reaction Ru(acac)3* → Ru(CH3C(O)CC(CH3)O)(acac)2* + H* on Al-terminated RuAl(100) precovered with 22.3 Ru per nm², 1.61 nm² cell, acac: acetylacetonate | rev-vdW-DF2 (remark: this method missed its lab check on clean surfaces' barriers; the search may have missed a lower arrangement of the layer) | activation energy from the adsorbed reactant: 1.06 eV | E_TS relative to the gas-phase reactant: -6.24 eV
the reaction Mo(CH2CHCH2)(CO)2* → Mo(CO)2* + CH2CHCH2* on Mo(111) | rev-vdW-DF2 (remark: this method missed its lab check; the barrier may be far too high, as the path may not begin at the reactant's lowest pose) | activation energy from the adsorbed reactant: 0.73 eV
Rh(Me-amd)(CO)2* → Rh(CH3NC(CH3)NCH2)(CO)2* + H* on Rh(111) with 5.7 NH nm⁻² preadsorbed, 1.57 nm² cell, Me-amd: N,N'-dimethylacetamidinate | RPBE//rev-vdW-DF2 | activation energy from the adsorbed reactant: 1.82 eV | E_TS relative to the gas-phase reactant: 1.56 eV | change in transition-state energy from the clean surface, with both energies relative to the gas: 2.11 eV
CH3C(CH2)NCCH3* → CH3CNC(CH2)CH2* + H* step on the (101) face of Al/Cu-terminated θ-CuAl2 | r2SCAN+rVV10//rev-vdW-DF2 (remark: the same calculation in rev-vdW-DF2 missed its lab check) | activation energy from the adsorbed reactant: 1.04 eV
the reaction Ir(hfac)(CO)2* → Ir(CF3C(O)CC(CF3)O)(CO)2* + H* on Ir(111) precovered with 5.0 O per nm², 1.61 nm² cell, hfac: hexafluoroacetylacetonate | RPBE//rev-vdW-DF2 (remark: the barrier may be far too high, as the path may not begin at the reactant's lowest pose) | activation energy from the adsorbed reactant: 2.06 eV | E_TS relative to the gas-phase reactant: 1.88 eV | change in transition-state energy from the clean surface, with both energies relative to the gas: 0.95 eV
CH3OH* to CH3* + OH* conversion on an acac-precovered Ru(0001) surface (2.5 acac per nm²), 1.59 nm² cell, acac: acetylacetonate | r2SCAN+rVV10//rev-vdW-DF2 (remark: the same calculation in rev-vdW-DF2 missed its lab check on clean surfaces' barriers; the barrier may be too high, as the path starts above the reactants' lowest state; the barrier may be too low, as DFT didn't follow the whole path) | activation energy from the adsorbed reactant: 1.60 eV | E_a of the reverse step, with the products adsorbed apart as the reference: 2.86 eV | E_TS relative to the gas-phase reactant: 0.60 eV
reaction Si2H6* → 2 SiH3* on Si-terminated tetragonal WSi2(112) precovered with 4.8 CH3 per nm², periodic surface cell of 1.24 square nanometres | rev-vdW-DF2 (remark: this method missed its lab check on clean surfaces' barriers; the barrier may be too high, as the path starts above the reactants' lowest state; the layer rearranges into a higher form than its reference, and a lower one may exist) | activation energy from the adsorbed reactant: 1.75 eV | E_a of the reverse step, with the products adsorbed apart as the reference: 1.82 eV | E_TS relative to the gas-phase reactant: 1.50 eV | change in transition-state energy from the clean surface, with both energies relative to the gas: 1.34 eV
the reaction Ti(N(CH3)2)Cl* → Ti(N(CH3)2)* + Cl* on Si/Ti-terminated C54-TiSi2(131) (axes a < b < c) | RPBE//rev-vdW-DF2 (remark: the saddle has no imaginary mode on a rigid slab) | activation energy from the adsorbed reactant: 1.37 eV
CH2CCH* fragmentation step giving CH2* + CHC* on a HfN(100) slab with an Hf/N mixed termination | rev-vdW-DF2 (remark: this method missed its lab check) | activation energy from the adsorbed reactant: 1.35 eV
CH3C(CH)NH2* dissociation to CH3C(C)NH2* + H* at the (111) surface of platinum | optB88-vdW//rev-vdW-DF2 (remark: the same calculation in rev-vdW-DF2 missed its lab check) | activation energy from the adsorbed reactant: 0.53 eV
the reaction Zr(CH3)* → Zr(CH2)* + H* on Al-terminated D023-ZrAl3(110) | optB88-vdW//rev-vdW-DF2 (remark: the same calculation in rev-vdW-DF2 missed its lab check; the barrier may be too low, as DFT didn't follow the whole path) | activation energy from the adsorbed reactant: 0.92 eV
decomposition of chemisorbed or physisorbed HN(CH3)2 to surface-bound CH3NHCH2 and H on Co/Si-terminated CoSi2(110) | rev-vdW-DF2 (remark: this method missed its lab check) | activation energy from the adsorbed reactant: 0.97 eV | E_TS relative to the gas-phase reactant: -0.28 eV
SiCl4* → SiCl3* + Cl* over Si-terminated Mo3Si(110) in the presence of 3.7 PF3 per nm², periodic surface cell of 1.35 square nanometres | r2SCAN+rVV10//rev-vdW-DF2 (remark: the same calculation in rev-vdW-DF2 missed its lab check on clean surfaces' barriers; a lower path may have been missed; DFT didn't follow the whole path) | activation energy from the adsorbed reactant: 0.91 eV | E_TS relative to the gas-phase reactant: 0.33 eV
reaction Al(CH3)3* → Al(CH3)2* + CH3* on Al-terminated Al3Ti(110) whose surface already holds 3.6 CH3CH(CH3)O per nm², periodic surface cell of 1.4 square nanometres | r2SCAN+rVV10//rev-vdW-DF2 (remark: the same calculation in rev-vdW-DF2 missed its lab check on clean surfaces' barriers; an adsorbed state may be short-lived; the saddle has no imaginary mode on a rigid slab; the layer rearranges into a higher form than its reference, and a lower one may exist) | activation energy from the adsorbed reactant: 0.51 eV
decomposition of SiH2Cl2* to SiHCl2* + H* over silicon-terminated NiSi2(111) with preadsorbed chlorine (8.7 atoms/nm²), periodic surface cell of 1.15 square nanometres | r2SCAN+rVV10//rev-vdW-DF2 (remark: the same calculation in rev-vdW-DF2 missed its lab check on clean surfaces' barriers; the surface itself rearranges) | activation energy from the adsorbed reactant: 2.00 eV | E_TS relative to the gas-phase reactant: 1.75 eV
reaction AlCpCl* → Al(Cp)* + Cl* on Al/Cu-terminated η2-CuAl(001) (axes b < c < a) | RPBE//rev-vdW-DF2 | activation energy from the adsorbed reactant: 0.20 eV
splitting of chemisorbed C2H5 into adsorbed C2H4 and a hydrogen adatom on Al-terminated NiAl(100) | RPBE//rev-vdW-DF2 | activation energy from the adsorbed reactant: 1.19 eV
reaction Ni(Me-amd)2* → Ni(CH3NC(CH3)NCH2)(Me-amd)* + H* on Ni/Si-terminated NiSi(111) precovered with 3.9 I per nm², 1.54 nm² cell, Me-amd: N,N'-dimethylacetamidinate | optB88-vdW//rev-vdW-DF2 (remark: the same calculation in rev-vdW-DF2 missed its lab check on clean surfaces' barriers; the surface itself rearranges; the layer rearranges into a higher form than its reference, and a lower one may exist; an adsorbed state may be short-lived; it may split as it lands; the barrier may be far too high, as the path may not begin at the reactant's lowest pose) | activation energy from the adsorbed reactant: 1.40 eV
reaction Sc(Me-amd)Cp2* → Sc(cyclo[CCHCHCHCH])(Me-amd)(Cp)* + H* on Al/Sc-terminated Al3Sc(111) precovered with 2.0 Me-amd per nm², 2.03 nm² cell, Me-amd: N,N'-dimethylacetamidinate | rev-vdW-DF2 (remark: this method missed its lab check on clean surfaces' barriers) | activation energy from the adsorbed reactant: 1.28 eV